Calculated properties

We ran DD-PBE0 on r2SCAN+rVV10 geometries on a rutile cell of 16 TiO₂ formula units in which 2 Y and 1 Mo occupy Ti sites (most favorable arrangement found, P1 symmetry, no external stress) (remark: not checked against measurements; the rutile cell is partly reconstructed; the rutile cell can't hold a distortion that may lower it) and found that its computed E_gap is 2.96 eV.
We ran HSE06 on r2SCAN+rVV10 geometries on Mg-doped rocksalt ZnS with 25% of the cation sites substituted (stress-free, Zn₃₆Mg₁₂S₄₈ SQS supercell, one configuration) (remark: this method missed its lab check) and found that its computed E_gap (counting any defect levels) is 1.52 eV.